First-principles data

hydroxylated monoclinic ZrO2(001), with 7.5 bridging OH per nm², surface Zr atom (bonded to 7 O; 1.5 Å below the surface's top heavy atom; one of 4 alike); HSE06 ΔSCF on r2SCAN+rVV10 geometries (remark: its lab check passed, but had no case like this; less sure for a transition metal in a compound); Zr 3d5/2 relative binding energy (substrate line set to zero): 0.13 eV
a-SiO2 (4.1 OH/nm²), Zr atom (bonded to 4 Cl, and to 2 O of the surface) of intact adsorbed ZrCl4, coverage 0.69 per nm²; HSE06 ΔSCF on r2SCAN+rVV10 geometries (remark: not checked against measurements; one small patch, and a learned potential made the glass; the surface is metastable, as it has a lower form; less sure for a transition metal in a compound); Zr 3d5/2 CLS relative to Zr coordinated to 4 Cl in an isolated ZrCl4 molecule: -1.16 eV